Calculated properties

Task: estimate the DFT-PBEsol result for a TlNbOF₄(100) slab [C2, #5] (4.6-Å-thick slab).
Answer: ionization energy 7.91 eV

Q: What does DFT-HSE06 give for TiNbRu₂ [P4/mmm, #123] (remark: doubtful: it includes the strain energy of another functional's geometry)?
A: The formation energy is -0.66 eV per atom.

Q: What does HISS give for the neutral indium vacancy (site 5 of 6) in In₂NP [Cm, #8] (36 atoms per supercell) (remark: doubtful: the moment doesn't fit the electron count, so bands are partly filled on this k-mesh)?
A: The calculated widest gap near the Fermi level is 0.387 eV, the calculated gap between filled and empty levels is 0.000 eV, the net spin moment of the cell is 2.501 μB and the largest spin moment on one atom is 0.797 μB.

Task: estimate the HISS result for a substitutional bromine impurity at the phosphorus site (4-fold site) in molybdenum diphosphide (MoP₂) [Cmc2₁, #36] (1/24 substitution).
Answer: density of states within about 0.4 eV of the Fermi level 0.114 states/eV per atom

Q: What does HSE06+D3(BJ) give for a two-dimensional structure of BiSF [Pnma, #62] (3-layer)?
A: The ionization energy is 6.58 eV.

Task: estimate the DFT-PBEsol result for Mn substituting for Mo in TiTa2Mo6 [P-31m] (1 in 18).
Answer: density of states within about 0.4 eV of the Fermi level 0.671 states/eV per atom

Task: estimate the AM05 result for a neutral hafnium self-interstitial in Hf₃Fe₂In [P4/mmm, #123] (24 atoms per supercell).
Answer: density of states within about 0.4 eV of the Fermi level 0.741 states/eV per atom

Q: What does DFT-PBEsol give for an Ag₃GaAl₂(010) slab [Pmmn, #59] (4.4-Å-thick slab)?
A: The density of states within about 0.2 eV of the Fermi level is 0.470 states/eV per atom.

Task: estimate the r²SCAN+SOC result for a Ti₂Ga₅(100) slab [P4/mbm, #127] (4.5-Å-thick slab).
Answer: calculated band gap 0.00 eV

Task: estimate the HSE06+D3 result for BiPS [P1, #1].
Answer: mean distance to the nearest neighbour 2.290 Å

Q: What does LAK give for VSn₂O₆ [C2/m, #12] (remark: doubtful: it includes the strain energy of another functional's geometry)?
A: The formation energy is -2.18 eV per atom.

Q: What does PET-OMAD-S (machine-learned potential) give for an AgCu(100) slab [P4/nmm, #129] (8.5-Å-thick slab)?
A: The surface energy is 1.46 J/m².

Q: What does HSE12 give for an InGaTe(112̄0) slab [P3m1, #156] (4.2-Å-thick slab)?
A: The calculated band gap is 0.81 eV.

Q: What does vdW-DF3-opt2 give for Pb substituting for Al in Al2C [P63/mmc] (1 in 36) (remark: doubtful: it includes the strain energy of another functional's geometry)?
A: The substitution energy is 3.06 eV.

Task: estimate the DFT-PBEsol result for a neutral copper antisite on the iron site in TiFeCuAl [F4̄3m, #216] (32-site supercell, all Δμ = 0 relative to the elemental phases).
Answer: formation energy -0.09 eV

Task: estimate the DFT-PBEsol result for an Au₅Ag₆Sn(001) slab [Immm, #71] (12.3-Å-thick slab).
Answer: surface energy 1.17 J/m²

Task: estimate the PET-OMat-S (machine-learned potential) result for a neutral Hf interstitial in Hf5In3 [P63/mcm] (32-atom cell, In-rich).
Answer: formation energy 2.11 eV

Q: What does DFT-HSE06 give for Zn₂OSe [I4̄2d, #122]?
A: The calculated widest gap near the Fermi level is 1.833 eV and the calculated gap between filled and empty levels is 1.833 eV.

Task: estimate the DFT-HSE06 result for a neutral Mo vacancy in TaMo2CN2 [P-6m2] (24-atom cell, from the pure elements) (remark: doubtful: it includes the strain energy of another functional's geometry).
Answer: formation energy 3.79 eV

Task: estimate the DFT-r2SCAN result for a substitutional lithium impurity at the titanium site in titanium monosulfide (TiS) [P6₃/mmc, #194] (1/18 substitution).
Answer: substitution energy 0.22 eV

Q: What does DFT-r2SCAN give for OsGa₂ [Fddd, #70]?
A: The volume is 14.1 Å³ per atom.

Q: What does BEEF-vdW give for a (11-20) film of PtFeO2 (about 8 Å thick (on the ordered crystal's own axes))?
A: The work function is 4.84 eV.

Task: estimate the DFT-PBEsol result for a BaMgAuGa₂(100) slab [Imm2, #44] (6.7-Å-thick slab).
Answer: work function 3.25 eV

Q: What does DFT-HSE06 give for a slab cut parallel to the (101) plane of CaCoSb₂ (≈8-Å-thick layer, indices in the ordered crystal's lattice basis)?
A: The calculated band gap is 0.00 eV.

Task: estimate the rVV10 result for a two-dimensional structure of germanium monoxide (GeO) [Pmn2₁, #31] (4-layer).
Answer: calculated smallest direct gap 2.098 eV

Task: estimate the r²SCAN+D3(BJ) result for SnGeBi₄Te₈ [Cm, #8] (remark: doubtful: the gap is so narrow that the bands may be inverted).
Answer: hole mass (harmonic mean over directions) 0.421 m_e

Task: estimate the DFT-r2SCAN result for the neutral bismuth vacancy in Ca₅Bi₃ [P6₃/mcm, #193] (32 atoms per supercell).
Answer: mean outward shift of the defect site's first shell of neighbours 0.014 Å and largest shift of a host atom 0.226 Å

Task: estimate the DFT-r2SCAN result for the (100) surface of NiTe [I4/m] (13.6 Å film).
Answer: surface energy 0.62 J/m²

Task: estimate the PBEsol+DMFT result for the neutral silver vacancy in Ag₂PbMnCl₆ [R3̄, #148] (30 atoms per supercell).
Answer: largest lasting moment of a d shell in the paramagnet 4.857 μB and largest instantaneous moment of a d shell 4.871 μB

Q: What does DFT-HSE06 give for a Ti₂RuAl₃(101̄0) slab [P6₃/mmc, #194] (8.8-Å-thick slab)?
A: The calculated band gap is 0.00 eV.

Q: What does DFT-PBEsol give for a substitutional titanium impurity at the hafnium site in MgHf₂Ga₉ [P4/mmm, #123] (1/8 substitution)?
A: The density of states within about 0.4 eV of the Fermi level is 0.397 states/eV per atom.

Q: What does r²SCAN+rVV10 give for neutral helium in an interstitial position in TiNi₂Al₅ [I4/mmm, #139] (32 atoms per supercell)?
A: The density of states within about 0.4 eV of the Fermi level is 0.329 states/eV per atom.